Relaxed structures from a DFT study of C on Si's site near the interface of SiO2 on the polar faces of 4H-SiC (model 3)

They can include metastable forms and reference structures, such as a clean host or a free molecule. Learned potentials proposed many of the starting structures, and made any amorphous part.

A periodic cell (C92H8O62Si118, charge +3, net moment 1 μB), relaxed in r2SCAN:
280
Lattice="11.0972 0 0 -0.4268 11.089 0 -0.2774 0.1456 26.3739" pbc="T T T"
C 4.143 4.508 0.597
C 3.315 7.498 0.623
C 0.045 0.053 0.716
C 8.044 0.794 0.651
C 5.049 1.535 0.675
C 1.994 2.158 0.699
C 10.151 3.011 0.702
C 7.148 3.768 0.66
C 1.187 5.217 0.725
C 6.333 6.717 0.745
C 5.531 9.653 0.668
C 9.32 5.97 0.765
C 0.357 8.175 0.761
C 8.525 8.986 0.789
C 2.438 10.443 0.784
Si 3.749 2.771 1.222
Si 9.768 1.269 1.256
Si 6.757 2.037 1.292
Si 0.725 3.511 1.329
Si 8.858 4.25 1.296
Si 5.87 4.991 1.29
Si 2.892 5.745 1.273
Si -0.09 6.457 1.347
Si 8.047 7.209 1.319
Si 5.047 7.953 1.31
Si 4.223 10.897 1.267
Si 2.037 8.654 1.367
Si 10.234 9.44 1.384
Si 7.191 10.193 1.353
Si 1.598 0.538 1.614
C 3.738 2.763 3.144
C 9.747 1.278 3.179
C 6.744 2.024 3.181
C 0.769 3.495 3.207
C 8.875 4.238 3.192
C 5.878 4.984 3.18
C 2.904 5.734 3.173
C -0.076 6.463 3.228
C 8.037 7.219 3.208
C 5.035 7.947 3.197
C 2.057 8.681 3.241
C 7.185 10.166 3.225
C 4.185 10.893 3.179
C 10.194 9.429 3.259
C 1.628 0.545 3.392
Si 6.319 0.302 3.833
Si 8.453 2.514 3.82
Si 5.457 3.261 3.804
Si 2.479 4.006 3.818
Si 10.577 4.742 3.843
Si 7.594 5.48 3.82
Si 4.606 6.22 3.823
Si 6.746 8.437 3.839
Si 3.765 9.175 3.849
Si 3.362 1.052 3.867
Si 0.318 1.797 3.895
Si 1.627 6.948 3.857
Si 9.74 7.699 3.862
Si 0.777 9.888 3.936
Si 8.892 10.656 3.858
C 6.319 0.294 5.726
C 8.456 2.513 5.718
C 5.461 3.256 5.703
C 2.48 4 5.717
C 10.592 4.74 5.734
C 7.599 5.477 5.716
C 4.608 6.217 5.716
C 1.63 6.955 5.746
C 6.744 8.43 5.731
C 3.758 9.175 5.741
C 8.887 10.649 5.75
C 3.345 1.045 5.752
C 0.337 1.788 5.77
C 9.738 7.698 5.751
C 0.777 9.903 5.803
Si 6.744 2.02 6.338
Si 8.884 4.242 6.344
Si 5.889 4.983 6.336
Si 1.629 0.553 6.394
Si 9.731 1.284 6.375
Si 3.761 2.77 6.355
Si 0.777 3.513 6.372
Si 2.91 5.721 6.359
Si -0.076 6.467 6.372
Si 8.029 7.201 6.357
Si 5.037 7.936 6.359
Si 2.061 8.672 6.397
Si 10.161 9.416 6.403
Si 7.176 10.149 6.362
Si 4.19 10.893 6.371
C 6.74 2.019 8.222
C 3.751 2.771 8.234
C 8.889 4.248 8.226
C 5.883 4.986 8.22
C 2.9 5.725 8.247
C 8.03 7.205 8.241
C 5.028 7.935 8.246
C 1.619 0.556 8.286
C 9.732 1.281 8.251
C 0.776 3.512 8.258
C -0.077 6.478 8.261
C 2.05 8.68 8.283
C 10.158 9.423 8.293
C 7.173 10.143 8.251
C 4.178 10.892 8.252
Si 7.176 3.75 8.831
Si -0.091 0.058 8.93
Si 8.028 0.78 8.866
Si 5.025 1.533 8.862
Si 2.06 2.281 8.909
Si 10.164 3.001 8.871
Si 4.177 4.484 8.868
Si 1.196 5.237 8.89
Si 9.315 5.978 8.872
Si 6.327 6.711 8.861
Si 3.326 7.441 8.903
Si 0.346 8.198 8.931
Si 8.46 8.915 8.918
Si 5.463 9.656 8.879
Si 2.474 10.404 8.909
C 8.02 0.769 10.741
C 5.013 1.534 10.742
C 7.176 3.755 10.695
C 6.33 6.717 10.739
C -0.102 0.069 10.841
C 2.061 2.29 10.814
C 10.161 2.992 10.752
C 4.167 4.485 10.755
C 1.185 5.243 10.782
C 9.324 5.984 10.759
C 3.309 7.44 10.807
C 0.344 8.215 10.849
C 8.465 8.907 10.832
C 5.455 9.652 10.762
C 2.464 10.415 10.805
Si 6.734 2.024 11.29
Si 8.888 4.248 11.314
Si 5.887 4.989 11.304
Si 1.613 0.571 11.447
Si 9.679 1.297 11.447
Si 0.753 3.519 11.397
Si 2.889 5.7 11.415
Si -0.082 6.482 11.431
Si 8.029 7.165 11.441
Si 5.031 7.924 11.382
Si 7.161 10.139 11.399
Si 4.183 10.898 11.387
Si 3.78 2.777 11.453
Si 2.056 8.708 11.469
Si 10.154 9.444 11.516
C 6.731 2 13.101
C 8.918 4.258 13.139
C 5.87 4.993 13.125
C 1.611 0.605 13.335
C 0.732 3.529 13.273
C 2.884 5.671 13.34
C 5.029 7.887 13.255
C 7.144 10.107 13.276
C 4.198 10.891 13.265
C 9.63 1.307 13.387
C 3.816 2.778 13.424
C -0.058 6.492 13.355
C 8.036 7.116 13.373
C 2.08 8.728 13.416
C 10.158 9.468 13.476
Si 6.329 0.336 13.787
Si 4.629 6.146 13.83
Si 3.372 1.026 13.925
Si 0.253 1.825 13.878
Si 8.29 2.661 13.882
Si 5.66 3.305 13.895
Si 10.534 4.761 13.861
Si 7.547 5.274 13.895
Si 1.668 6.975 13.874
Si 6.735 8.35 13.866
Si 3.856 9.175 13.947
Si 2.428 3.924 13.977
Si 9.723 7.696 14.014
Si 8.778 10.662 14.025
Si 0.799 10.009 14.07
C 7.166 3.743 15.122
O 6.448 0.551 15.401
O 3.432 0.827 15.546
O 0.13 2.018 15.493
O 10.273 4.854 15.503
O 4.724 5.915 15.459
H 9.738 7.649 15.496
O 6.637 8.2 15.49
O 2.167 3.719 15.628
O 2.023 7.061 15.569
O 4.188 9.176 15.577
O 0.991 10.265 15.713
O 8.447 10.655 15.655
H 7.168 3.723 16.209
Si 1.145 2.752 16.516
Si 5.482 8.75 16.494
Si 7.095 11.081 16.48
Si 2.386 0.178 16.605
C 1.87 6.426 16.66
Si 10.665 5.046 17.044
Si 4.523 6.093 17.031
O 0.696 6.283 17.134
O 1.763 1.513 17.326
O 2.855 5.986 17.326
O 6.261 9.925 17.285
O 7.893 1.158 17.507
O 0.333 3.719 17.538
O 5.02 7.551 17.493
O 2.619 10.485 17.839
O 5.112 4.885 17.866
O 9.535 5.618 18.01
O 6.844 3.18 18.826
Si 7.483 1.696 18.957
Si 5.552 4.076 19.205
O 2.078 7.502 19.26
Si 9.609 6.235 19.53
Si 2.53 10.49 19.46
O 10.52 7.587 19.57
O 6.439 0.701 19.713
O 4.346 3.119 19.674
O 8.852 1.757 19.822
O 3.79 9.568 19.904
O 1.127 9.751 19.889
O 8.105 6.608 19.958
O 2.981 0.885 20.119
Si 0.83 8.172 20.115
O 5.929 5.154 20.342
O 10.341 5.074 20.403
O 5.766 7.788 20.561
Si 3.757 2.135 20.826
Si 6.711 6.497 20.788
Si 4.67 8.87 21.075
Si 6.194 0.553 21.326
Si 8.94 1.709 21.428
O 4.944 1.495 21.725
O 0.983 7.805 21.684
O 2.866 3.052 21.809
O 5.491 10.104 21.761
Si 10.283 4.436 21.895
O 10.077 0.69 21.964
O 7.529 1.153 22.024
O 9.266 3.188 21.962
O 2.564 5.736 22.138
O 3.631 8.134 22.071
O 7.101 6.354 22.355
O 0.606 4.022 22.518
Si 2.301 7.304 22.481
Si 2.201 4.244 22.666
O 9.649 5.582 22.815
O 8.758 9.642 23.232
Si 8.244 6.009 23.432
Si 9.502 11.071 23.399
O 1.981 7.568 24.075
O -0.111 11.046 24.069
O 2.676 4.217 24.238
O 8.654 7.291 24.306
Si 8.068 8.758 24.398
O 9.055 0.823 24.463
O 7.744 4.946 24.514
O 6.461 8.643 24.506
O 7.186 2.446 24.645
O 5.264 4.086 24.603
O 3.967 9.116 24.711
O 5.958 11.128 24.661
O 4.134 6.409 24.771
Si 3.925 4.824 25.095
Si 3.225 7.722 25.119
Si 7.609 1.001 25.163
Si 6.756 3.878 25.176
Si 5.399 9.692 25.177
Si 0.797 0.393 25.528
O 1.424 1.959 25.705
O 8.56 9.45 25.773
O 1.788 10.629 25.779
H 4.779 1.664 25.95
H 9.904 3.185 25.977
H 0.865 5.36 25.999
H 9.074 6.136 26.049
H 6.069 6.867 26.024
H 0.081 8.324 26.036

A periodic cell (C92H8O62Si118, charge +4), relaxed in r2SCAN:
280
Lattice="11.0972 0 0 -0.4268 11.089 0 -0.2774 0.1456 26.3739" pbc="T T T"
C 8.038 0.79 0.647
C 4.141 4.507 0.588
C 3.301 7.501 0.598
C 0.039 0.049 0.714
C 5.044 1.536 0.667
C 1.992 2.147 0.687
C 10.147 3.008 0.699
C 7.149 3.768 0.654
C 1.181 5.214 0.716
C 6.325 6.715 0.738
C 5.524 9.652 0.659
C 9.314 5.968 0.762
C 0.348 8.174 0.755
C 8.518 8.981 0.778
C 2.436 10.443 0.775
Si 3.744 2.776 1.219
Si 9.756 1.267 1.257
Si 6.751 2.039 1.287
Si 0.713 3.517 1.331
Si 8.85 4.252 1.299
Si 5.865 4.991 1.286
Si 2.885 5.748 1.263
Si -0.101 6.458 1.346
Si 8.034 7.208 1.319
Si 5.033 7.954 1.298
Si 7.18 10.194 1.35
Si 4.217 10.9 1.266
Si 2.025 8.654 1.364
Si 10.222 9.44 1.385
Si 1.584 0.538 1.616
C 3.732 2.763 3.14
C 9.741 1.276 3.178
C 6.738 2.023 3.178
C 0.765 3.493 3.203
C 8.87 4.237 3.192
C 5.873 4.983 3.176
C 2.899 5.735 3.165
C -0.081 6.461 3.225
C 8.031 7.218 3.206
C 5.027 7.945 3.188
C 2.051 8.68 3.236
C 7.18 10.163 3.221
C 4.181 10.894 3.177
C 10.187 9.428 3.257
C 1.623 0.544 3.39
Si 6.312 0.303 3.833
Si 8.444 2.513 3.824
Si 5.451 3.261 3.805
Si 2.474 4.008 3.818
Si 10.568 4.744 3.847
Si 7.585 5.48 3.824
Si 4.599 6.221 3.821
Si 6.736 8.436 3.839
Si 3.759 9.175 3.847
Si 3.357 1.053 3.868
Si 0.309 1.796 3.898
Si 1.621 6.948 3.857
Si 9.73 7.699 3.864
Si 0.769 9.886 3.938
Si 8.883 10.656 3.861
C 6.313 0.296 5.727
C 8.449 2.513 5.72
C 5.454 3.257 5.703
C 2.473 4.001 5.716
C 10.585 4.74 5.735
C 7.592 5.477 5.718
C 4.601 6.217 5.714
C 1.623 6.956 5.743
C 6.736 8.43 5.73
C 3.752 9.175 5.738
C 3.339 1.046 5.752
C 0.33 1.789 5.77
C 9.73 7.698 5.751
C 0.769 9.904 5.803
C 8.879 10.65 5.75
Si 6.738 2.022 6.343
Si 8.876 4.242 6.349
Si 5.882 4.984 6.34
Si 1.623 0.553 6.396
Si 9.723 1.285 6.38
Si 3.754 2.772 6.357
Si 0.77 3.513 6.375
Si 2.904 5.721 6.361
Si -0.082 6.468 6.375
Si 8.021 7.202 6.361
Si 5.029 7.936 6.36
Si 2.056 8.672 6.396
Si 10.153 9.418 6.405
Si 7.168 10.15 6.366
Si 4.185 10.893 6.371
C 6.734 2.023 8.228
C 3.743 2.773 8.237
C 8.88 4.249 8.231
C 5.877 4.988 8.226
C 2.893 5.726 8.247
C 8.021 7.207 8.244
C 5.02 7.936 8.247
C 1.611 0.558 8.287
C 9.724 1.283 8.256
C 0.768 3.512 8.261
C -0.085 6.478 8.261
C 2.044 8.681 8.28
C 10.149 9.425 8.293
C 7.166 10.144 8.255
C 4.173 10.894 8.252
Si 7.169 3.755 8.843
Si 10.999 0.059 8.934
Si 8.02 0.781 8.872
Si 5.019 1.536 8.864
Si 2.053 2.282 8.913
Si 10.156 3.003 8.88
Si 4.17 4.487 8.875
Si 1.19 5.238 8.894
Si 9.306 5.978 8.876
Si 6.318 6.712 8.868
Si 3.318 7.44 8.905
Si 0.339 8.2 8.93
Si 8.452 8.916 8.923
Si 5.456 9.655 8.882
Si 2.47 10.406 8.906
C 5.005 1.543 10.744
C 7.166 3.767 10.715
C 6.316 6.723 10.749
C -0.114 0.074 10.845
C 8.007 0.772 10.75
C 2.05 2.295 10.818
C 10.148 2.998 10.765
C 4.157 4.493 10.761
C 1.172 5.246 10.78
C 9.308 5.989 10.758
C 3.296 7.443 10.804
C 0.333 8.224 10.838
C 8.455 8.911 10.837
C 5.442 9.653 10.767
C 2.454 10.427 10.798
Si 6.722 2.034 11.303
Si 8.88 4.263 11.343
Si 5.867 5.003 11.333
Si 0.741 3.529 11.413
Si 2.865 5.712 11.441
Si -0.098 6.493 11.433
Si 5.009 7.927 11.4
Si 7.145 10.141 11.411
Si 4.168 10.907 11.392
Si 1.598 0.575 11.456
Si 9.665 1.302 11.461
Si 3.767 2.788 11.463
Si 8.014 7.172 11.454
Si 2.041 8.71 11.47
Si 10.145 9.447 11.525
C 6.728 2.009 13.113
C 8.926 4.268 13.178
C 5.852 5.009 13.158
C 1.602 0.609 13.339
C 0.727 3.531 13.286
C 2.866 5.666 13.344
C -0.075 6.507 13.308
C 5.008 7.883 13.273
C 7.132 10.102 13.286
C 4.195 10.901 13.262
C 9.619 1.304 13.398
C 3.816 2.785 13.421
C 8.024 7.12 13.382
C 2.077 8.77 13.378
C 10.154 9.469 13.479
Si 6.318 0.342 13.802
Si 3.359 1.035 13.928
Si 0.237 1.832 13.901
Si 8.276 2.676 13.911
Si 5.646 3.315 13.918
Si 10.557 4.804 13.894
Si 7.532 5.288 13.926
Si 4.575 6.153 13.891
Si 6.71 8.347 13.892
Si 2.417 3.938 14.012
Si 1.625 6.996 14.003
Si 9.722 7.693 14.025
Si 3.826 9.181 13.962
Si 8.765 10.655 14.039
Si 0.796 9.999 14.09
C 7.149 3.753 15.148
O 6.452 0.558 15.41
O 3.443 0.841 15.541
O 0.111 2.013 15.512
O 10.423 4.954 15.542
O 4.622 5.904 15.517
H 9.726 7.642 15.502
O 6.6 8.171 15.51
O 2.195 3.644 15.638
O 1.78 7.174 15.55
O 4.185 9.217 15.575
O 1.001 10.276 15.716
O 8.436 10.628 15.662
H 7.148 3.737 16.234
Si 1.156 2.718 16.533
Si 5.446 8.746 16.511
Si 7.089 11.068 16.491
Si 2.418 0.163 16.602
Si -0.351 5.047 17.109
Si 4.481 6.077 17.103
O 1.764 1.469 17.337
O 6.248 9.917 17.29
O 7.912 1.152 17.498
O 4.948 7.565 17.512
O 0.356 3.677 17.566
O 2.893 5.83 17.586
O 0.723 6.23 17.617
O 2.72 10.481 17.805
O 5.232 4.888 17.852
O 9.502 5.559 17.988
C 1.891 6.474 18.028
O 6.898 3.171 18.865
Si 7.532 1.686 18.957
O 2.043 7.329 18.972
Si 5.595 4.065 19.204
Si 2.602 10.463 19.42
Si 9.611 6.217 19.488
O 10.496 7.601 19.526
O 6.493 0.683 19.708
O 4.373 3.106 19.65
O 8.911 1.735 19.806
O 1.197 9.671 19.756
O 3.849 9.553 19.905
O 8.124 6.564 19.962
Si 0.857 8.118 19.956
O 3.015 0.848 20.1
O 5.926 5.14 20.363
O 10.406 5.1 20.371
O 5.839 7.792 20.526
Si 3.791 2.105 20.797
Si 6.733 6.474 20.787
Si 4.759 8.876 21.059
Si 6.247 0.557 21.319
Si 8.99 1.717 21.412
O 1.185 7.668 21.459
O 4.98 1.479 21.702
O 2.884 2.997 21.793
O 5.569 10.104 21.761
O 9.338 3.197 21.929
Si 10.334 4.461 21.862
O 10.104 0.684 21.97
O 7.57 1.188 22.016
O 2.725 5.68 22.113
O 3.751 8.105 22.063
O 7.111 6.345 22.361
Si 2.429 7.248 22.407
O 0.662 4.079 22.492
Si 2.264 4.214 22.643
O 9.673 5.598 22.779
O 8.746 9.637 23.229
Si 8.27 5.998 23.418
Si 9.499 11.061 23.395
O 2.011 7.556 23.974
O -0.115 11.018 24.074
O 2.705 4.188 24.228
O 8.66 7.281 24.306
Si 8.061 8.744 24.39
O 9.062 0.816 24.469
O 7.799 4.921 24.503
O 6.455 8.629 24.51
O 7.179 2.438 24.645
O 5.292 4.115 24.594
O 3.956 9.124 24.699
O 5.962 11.119 24.653
O 4.13 6.41 24.768
Si 3.938 4.822 25.082
Si 3.213 7.723 25.077
Si 7.61 0.995 25.155
Si 6.779 3.882 25.163
Si 5.394 9.688 25.164
Si 0.789 0.382 25.523
O 1.422 1.95 25.706
O 8.553 9.438 25.77
O 1.791 10.634 25.778
H 4.775 1.666 25.942
H 9.899 3.183 25.974
H 0.854 5.354 25.991
H 9.063 6.135 26.046
H 6.064 6.865 26.016
H 0.065 8.326 26.03

A periodic cell (C92H8O62Si118, charge +4), relaxed in r2SCAN:
280
Lattice="11.0972 0 0 -0.4268 11.089 0 -0.2774 0.1456 26.3739" pbc="T T T"
C 8.045 0.793 0.644
C 4.145 4.511 0.591
C 3.318 7.504 0.609
C 0.044 0.047 0.707
C 5.052 1.538 0.666
C 2.006 2.136 0.677
C 10.155 3.007 0.695
C 7.15 3.768 0.654
C 1.193 5.212 0.715
C 6.333 6.717 0.738
C 0.357 8.173 0.75
C 5.533 9.655 0.661
C 9.322 5.968 0.757
C 8.524 8.982 0.773
C 2.446 10.453 0.761
Si 3.756 2.781 1.218
Si 9.759 1.268 1.253
Si 6.759 2.041 1.285
Si 0.715 3.52 1.333
Si 8.853 4.253 1.292
Si 5.87 4.993 1.284
Si 2.894 5.751 1.267
Si -0.094 6.456 1.343
Si 8.041 7.208 1.313
Si 5.044 7.957 1.302
Si 7.188 10.196 1.347
Si 4.23 10.902 1.264
Si 2.032 8.649 1.363
Si 10.227 9.436 1.379
Si 1.579 0.534 1.616
C 3.738 2.763 3.139
C 9.748 1.276 3.175
C 6.745 2.023 3.177
C 0.772 3.492 3.202
C 8.877 4.237 3.188
C 5.879 4.984 3.176
C 2.905 5.736 3.168
C -0.074 6.462 3.223
C 8.038 7.218 3.203
C 5.036 7.947 3.191
C 2.058 8.683 3.234
C 7.187 10.164 3.22
C 4.186 10.894 3.175
C 10.194 9.428 3.254
C 1.628 0.543 3.389
Si 6.32 0.302 3.829
Si 8.451 2.513 3.818
Si 5.458 3.261 3.801
Si 2.482 4.008 3.816
Si 10.575 4.744 3.842
Si 7.593 5.48 3.818
Si 4.608 6.221 3.82
Si 6.745 8.436 3.836
Si 3.767 9.175 3.845
Si 3.364 1.052 3.864
Si 0.316 1.796 3.896
Si 1.628 6.948 3.855
Si 9.738 7.698 3.859
Si 0.775 9.885 3.936
Si 8.89 10.655 3.857
C 6.319 0.293 5.724
C 3.345 1.045 5.75
C 8.456 2.512 5.716
C 5.461 3.255 5.7
C 2.48 4 5.715
C 10.593 4.74 5.732
C 7.599 5.476 5.714
C 4.608 6.217 5.714
C 1.63 6.956 5.743
C 9.738 7.697 5.749
C 6.744 8.429 5.729
C 3.758 9.174 5.738
C 8.887 10.648 5.748
C 0.337 1.788 5.769
C 0.776 9.903 5.802
Si 6.744 2.019 6.336
Si 8.884 4.242 6.343
Si 5.889 4.982 6.334
Si 1.63 0.553 6.393
Si 9.73 1.283 6.373
Si 3.762 2.77 6.353
Si 0.778 3.513 6.371
Si 2.911 5.721 6.359
Si -0.075 6.467 6.372
Si 8.029 7.2 6.356
Si 5.037 7.935 6.357
Si 2.062 8.671 6.396
Si 10.161 9.416 6.402
Si 7.176 10.148 6.36
Si 4.191 10.892 6.368
C 6.74 2.019 8.221
C 3.751 2.771 8.233
C 8.889 4.249 8.226
C 5.882 4.986 8.22
C 2.9 5.725 8.247
C 8.03 7.204 8.241
C 5.027 7.935 8.245
C 7.173 10.142 8.25
C 1.619 0.556 8.285
C 9.732 1.281 8.251
C 0.776 3.513 8.259
C -0.076 6.478 8.261
C 2.05 8.679 8.283
C 10.158 9.423 8.293
C 4.178 10.892 8.251
Si 7.177 3.749 8.831
Si -0.09 0.057 8.931
Si 8.029 0.778 8.866
Si 5.026 1.532 8.862
Si 2.061 2.28 8.911
Si 10.165 3 8.872
Si 4.177 4.484 8.871
Si 1.198 5.237 8.894
Si 9.317 5.978 8.875
Si 6.328 6.709 8.863
Si 3.326 7.439 8.906
Si 0.347 8.196 8.935
Si 8.46 8.914 8.92
Si 5.463 9.654 8.88
Si 2.475 10.403 8.91
C 8.018 0.769 10.742
C 5.01 1.536 10.742
C 7.173 3.757 10.696
C 6.328 6.719 10.741
C -0.104 0.071 10.842
C 2.059 2.293 10.815
C 10.158 2.993 10.753
C 4.164 4.487 10.758
C 1.182 5.246 10.785
C 9.323 5.987 10.762
C 3.306 7.442 10.808
C 8.464 8.908 10.833
C 5.452 9.652 10.763
C 2.462 10.418 10.804
C 0.342 8.217 10.852
Si 6.73 2.029 11.295
Si 8.882 4.253 11.321
Si 5.881 4.994 11.312
Si 0.748 3.525 11.406
Si 2.884 5.705 11.429
Si -0.084 6.487 11.447
Si 5.024 7.926 11.391
Si 7.154 10.141 11.407
Si 4.178 10.903 11.393
Si 1.609 0.576 11.455
Si 9.674 1.301 11.455
Si 3.776 2.782 11.461
Si 8.023 7.168 11.452
Si 2.052 8.713 11.479
Si 10.15 9.448 11.527
C 6.731 2 13.103
C 8.918 4.257 13.143
C 5.87 4.994 13.13
C 1.609 0.607 13.336
C 0.73 3.53 13.275
C 5.026 7.884 13.259
C 7.143 10.104 13.279
C 4.198 10.892 13.265
C 9.628 1.306 13.389
C 3.817 2.777 13.425
C 2.881 5.672 13.35
C -0.056 6.495 13.368
C 8.035 7.115 13.379
C 2.08 8.733 13.414
C 10.158 9.47 13.479
Si 6.325 0.338 13.8
Si 3.368 1.028 13.939
Si 0.25 1.83 13.892
Si 8.281 2.67 13.899
Si 5.656 3.309 13.908
Si 10.53 4.764 13.883
Si 7.541 5.275 13.911
Si 4.624 6.146 13.853
Si 1.671 6.986 13.902
Si 6.727 8.349 13.883
Si 2.424 3.926 13.991
Si 9.72 7.7 14.032
Si 3.853 9.179 13.958
Si 8.772 10.663 14.039
Si 0.798 10.015 14.084
C 7.159 3.747 15.132
O 6.456 0.558 15.406
O 0.121 2.022 15.5
O 10.25 4.836 15.511
O 4.728 5.909 15.473
H 9.725 7.658 15.511
O 6.627 8.196 15.5
O 3.431 0.823 15.552
O 2.167 3.703 15.627
O 2.04 7.111 15.578
O 4.193 9.19 15.575
O 0.992 10.269 15.715
O 8.442 10.65 15.66
H 7.16 3.728 16.219
Si 1.141 2.749 16.532
Si 5.471 8.749 16.512
Si 7.095 11.082 16.498
Si 2.392 0.17 16.626
C 1.86 6.436 16.655
Si 10.658 5.047 17.058
Si 4.499 6.088 17.052
O 0.673 6.292 17.075
O 1.76 1.507 17.328
O 2.831 5.946 17.298
O 6.257 9.925 17.289
O 7.902 1.163 17.51
O 0.337 3.724 17.542
O 4.993 7.552 17.494
O 2.633 10.479 17.845
O 5.098 4.884 17.88
O 9.528 5.62 18.013
O 6.829 3.177 18.812
Si 7.484 1.704 18.963
Si 5.543 4.071 19.22
O 2.084 7.438 19.238
Si 9.614 6.261 19.533
Si 2.519 10.469 19.475
O 10.508 7.606 19.569
O 6.459 0.693 19.715
O 4.343 3.11 19.687
O 8.853 1.787 19.823
O 8.098 6.609 19.949
O 3.827 9.622 19.924
O 1.125 9.738 19.892
Si 0.896 8.116 20.049
O 2.96 0.884 20.113
O 5.935 5.144 20.356
O 10.324 5.081 20.404
O 5.764 7.783 20.55
Si 3.75 2.112 20.827
Si 6.712 6.498 20.78
Si 4.679 8.873 21.073
Si 6.203 0.536 21.326
Si 8.939 1.726 21.427
O 4.941 1.463 21.72
O 0.99 7.785 21.657
O 2.877 3.031 21.832
O 5.531 10.086 21.778
Si 10.289 4.445 21.891
O 10.079 0.7 21.957
O 7.533 1.159 22.028
O 9.273 3.194 21.982
O 2.608 5.726 22.144
O 3.647 8.141 22.083
O 7.109 6.367 22.353
Si 2.307 7.299 22.439
O 0.616 4.032 22.51
Si 2.211 4.243 22.653
O 9.661 5.578 22.837
O 8.752 9.641 23.224
Si 8.25 6.015 23.423
Si 9.501 11.066 23.375
O 1.989 7.553 24.053
O -0.11 11.031 24.059
O 2.668 4.217 24.244
O 8.656 7.291 24.317
Si 8.068 8.756 24.385
O 9.072 0.809 24.471
O 7.732 4.97 24.522
O 6.462 8.646 24.513
O 7.214 2.455 24.644
O 5.259 4.064 24.607
O 3.96 9.127 24.714
O 5.956 11.138 24.662
O 4.156 6.409 24.779
Si 7.619 1.002 25.146
Si 3.924 4.822 25.076
Si 3.229 7.718 25.084
Si 6.759 3.883 25.16
Si 5.398 9.699 25.16
Si 0.784 0.382 25.511
O 1.442 1.946 25.709
O 8.562 9.447 25.77
O 1.804 10.657 25.777
H 4.783 1.669 25.941
H 9.907 3.184 25.97
H 0.869 5.354 25.99
H 9.07 6.139 26.04
H 6.069 6.868 26.017
H 0.079 8.319 26.025
